crystal; space group; case; theory; EA [eV]; experimental value
hexagonal MgO; P63mc; (10-10) surface, 11.3 Å thick; revTPSS; 2.82; MgO (Fm-3m): electron affinity = 1.2 eV